1. amorphous In-Ga-Zn-O (In:Ga:Zn = 1:1:4), O atom (bonded to 4 Zn; 3.18 Å from the defect) at an O vacancy holding one H (charge +1; as H on metal; the missing O was bonded to 1 Ga and 2 Zn; nearest metals Ga at 1.7 Å, Zn at 1.9 Å, Zn at 2.9 Å, Ga at 3.4 Å and Zn at 3.4 Å): DFT-r2SCAN (remark: such values missed their lab check; a learned potential made the glass) quadrupole coupling C_Q of ¹⁷O -2.11 MHz, field-gradient asymmetry η 0.79
2. amorphous In-Ga-Zn-O (In:Ga:Zn = 1:4:1), O atom (bonded to 1 In and 2 Ga at 1.86 to 2.06 Å), non-defective cell, melt-quench realization 2: DFT-r2SCAN (remark: such values missed their lab check; a learned potential made the glass) quadrupole coupling C_Q of ¹⁷O 5.76 MHz, field-gradient asymmetry η 0.59
3. amorphous In-Zn oxide (In:Zn = 2:1), O atom (bonded to 4 In; 2.81 Å from the defect) at interstitial H (charge -1; as H on metal; nearest metals Zn at 1.7 Å, In at 2.0 Å, Zn at 2.7 Å, In at 2.8 Å and In at 3.2 Å): HSE06 on r²SCAN geometries (remark: such values missed their lab check; a learned potential made the glass; usually not the lowest form at this charge) quadrupole coupling C_Q of ¹⁷O -2.45 MHz
4. amorphous In-Ga-Zn oxide (In:Ga:Zn = 2:1:1), O atom (bonded to 1 In, 1 Ga and 1 Zn; 3.93 Å from the defect) at interstitial H (charge +1; as a hydroxyl; nearest metals Zn at 2.4 Å, In at 2.6 Å, Zn at 2.6 Å, Ga at 2.7 Å and In at 2.8 Å): DFT-r2SCAN (remark: such values missed their lab check; a learned potential made the glass; includes a lasting rearrangement of the glass) quadrupole coupling C_Q of ¹⁷O 5.90 MHz, field-gradient asymmetry η 0.71
5. amorphous In-Ga-Zn-O (In:Ga:Zn = 1:3:2), O atom (bonded to 2 Ga and 1 Zn at 1.85 to 1.96 Å), non-defective cell, melt-quench realization 3: LAK on r²SCAN geometries (remark: such values missed their lab check; a learned potential made the glass) quadrupole coupling C_Q of ¹⁷O 3.55 MHz
6. a-InGaZnO4 (low density, 5.53 g/cc), O atom (bonded to 2 Ga and 1 Zn; 2.55 Å from the defect) at an O vacancy (charge +2; the missing O was bonded to 1 Ga and 2 Zn; nearest metals Zn at 2.3 Å, Ga at 2.3 Å, Ga at 3.0 Å, Zn at 3.2 Å and Ga at 3.8 Å): LAK on r²SCAN geometries (remark: such values missed their lab check; a learned potential made the glass; includes a lasting rearrangement of the glass; the sign means little, as η is near 1) quadrupole coupling C_Q of ¹⁷O -4.10 MHz
7. amorphous In-Ga-Zn-O (In:Ga:Zn = 5:1:3), O atom (bonded to 3 In and 1 Zn; 2.69 Å from the defect) at an O vacancy holding two H (charge +2; as one H on metal and a hydroxyl; the missing O was bonded to 3 In and 1 Ga; nearest metals Ga at 1.8 Å, In at 2.3 Å, In at 2.3 Å, In at 2.3 Å and In at 3.5 Å): HSE06 on r²SCAN geometries (remark: such values missed their lab check; a learned potential made the glass) quadrupole coupling C_Q of ¹⁷O 2.93 MHz
8. amorphous In-Ga-Zn-O (In:Ga:Zn = 1:2:1), O atom (bonded to 2 In and 1 Ga at 1.86 to 2.08 Å), non-defective cell, melt-quench realization 2: HSE06 on r²SCAN geometries (remark: such values missed their lab check; a learned potential made the glass) quadrupole coupling C_Q of ¹⁷O 4.83 MHz
9. amorphous In2O3, O atom (bonded to 4 In; to 3 In without the defect; 2.99 Å from the defect) at interstitial H (charge -1; as a hydroxyl; nearest metals In at 2.6 Å, In at 2.7 Å, In at 2.7 Å, In at 3.2 Å and In at 3.2 Å): HSE06 on r²SCAN geometries (remark: such values missed their lab check; a learned potential made the glass; it may ionize in a larger cell; metals trap two of the electrons, and in HSE06 such forms are almost never as stable as charge +1; includes a lasting rearrangement of the glass) quadrupole coupling C_Q of ¹⁷O -2.47 MHz
10. amorphous In-Zn oxide (In:Zn = 1:3), O atom (bonded to 1 In and 3 Zn; 3.33 Å from the defect) at an O vacancy holding one H (charge +1; as H on metal; the missing O was bonded to 4 Zn; nearest metals Zn at 1.7 Å, Zn at 2.0 Å, Zn at 2.4 Å, Zn at 2.6 Å and Zn at 3.4 Å): LAK on r²SCAN geometries (remark: such values missed their lab check; a learned potential made the glass; includes a lasting rearrangement of the glass) quadrupole coupling C_Q of ¹⁷O 2.51 MHz
11. amorphous In-Ga-Zn-O (In:Ga:Zn = 4:2:3), O atom (bonded to 3 In and 1 Zn at 2.07 to 2.45 Å), non-defective cell, melt-quench realization 3: r²SCAN with semicore states (remark: such values missed their lab check; a learned potential made the glass) quadrupole coupling C_Q of ¹⁷O 4.27 MHz
12. In-Zn-O in the amorphous phase (In:Zn at. ratio 1:1), O atom (bonded to 3 In; 3.77 Å from the defect) at an O vacancy (charge 0; the missing O was bonded to 2 In and 1 Zn; nearest metals Zn at 1.7 Å, In at 1.7 Å, In at 2.1 Å, In at 3.2 Å and In at 3.4 Å): LAK on r²SCAN geometries (remark: such values missed their lab check; a learned potential made the glass) quadrupole coupling C_Q of ¹⁷O 4.94 MHz
13. Ga-Zn-O in the amorphous phase (Ga:Zn at. ratio 1:2), O atom (bonded to 1 Ga and 2 Zn; 3.27 Å from the defect) at an O vacancy (charge +2; the missing O was bonded to 2 Ga and 2 Zn; nearest metals Ga at 2.1 Å, Zn at 2.4 Å, Zn at 2.8 Å, Ga at 3.0 Å and Zn at 3.4 Å): HSE06 on r²SCAN geometries (remark: such values missed their lab check; a learned potential made the glass; includes a lasting rearrangement of the glass) quadrupole coupling C_Q of ¹⁷O 5.44 MHz
14. amorphous In-Ga oxide (In:Ga = 1:1), O atom (bonded to 2 In and 2 Ga; 3.72 Å from the defect) at interstitial H (charge +1; as a hydroxyl; nearest metals Ga at 2.4 Å, In at 2.6 Å, Ga at 2.9 Å, In at 3.0 Å and In at 3.2 Å): HSE06 on r²SCAN geometries (remark: such values missed their lab check; a learned potential made the glass; the sign means little, as η is near 1) quadrupole coupling C_Q of ¹⁷O 2.67 MHz
15. amorphous In-Ga-Zn-O (In:Ga:Zn = 2:3:1), O atom (bonded to 2 In, 1 Ga and 1 Zn; 3.27 Å from the defect) at an O vacancy (charge 0; the missing O was bonded to 1 In, 1 Ga and 1 Zn; nearest metals Ga at 1.4 Å, Zn at 2.0 Å, In at 2.0 Å, In at 3.3 Å and Zn at 3.4 Å): DFT-r2SCAN (remark: such values missed their lab check; a learned potential made the glass) quadrupole coupling C_Q of ¹⁷O -3.29 MHz, field-gradient asymmetry η 0.39
16. Ga-Zn-O in the amorphous phase (Ga:Zn at. ratio 2:1), O atom (bonded to 2 Ga and 1 Zn; 3.60 Å from the defect) at interstitial H (charge -1; as a hydroxyl; nearest metals Ga at 2.5 Å, Ga at 2.5 Å, Zn at 2.9 Å, Ga at 3.0 Å and Ga at 3.2 Å): HSE06 on r²SCAN geometries (remark: such values missed their lab check; a learned potential made the glass; metals trap two of the electrons, and in HSE06 such forms are almost never as stable as charge +1; includes a lasting rearrangement of the glass) quadrupole coupling C_Q of ¹⁷O 4.79 MHz